DFT results

* trigonal ZnLiCsF6 (P312), on the lattice of CsLiHgF6: r2SCAN meta-GGA density of states within about 0.2 eV of the Fermi energy 1.197 states/eV per atom
* orpiment (As2S3): DFT-LDA (remark: doubtful: it relaxed to a cell whose proportions differ from the given one's by over 8%) softest optical mode frequency at q = 0 (negative if unstable) 31.09 cm^-1
* AlB2-type MgB2, +1.5% shear strain between [1-100] and [11-20]: HSE06 hybrid DFT computed electronic band gap 0.00 eV; vs lab value: unstrained MgB2 (P6/mmm): band gap = 0 eV (a metal, no gap)
* trigonal NaGeO6I (P312): DFT (PBEsol) compression modulus 64 GPa
* hexagonal AsSCl (P63mc): LC-ωPBE computed lowest direct bandgap 6.268 eV
* InGa2AlAs4 (P3m1): PET-MAD-S 1.6 (machine-learned potential) (remark: without LO-TO splitting) highest phonon wavenumber at q = 0 (without LO–TO splitting) 369 cm^-1
* rhombohedral Cs4SSe (R-3m): BLYP+D3 computed electronic band gap 2.09 eV
* trigonal ZrTi2HfN4 (P3m1), on the lattice of HfTi2MoN4: HSE06 hybrid DFT density of states within about 0.2 eV of the Fermi energy 0.261 states/eV per atom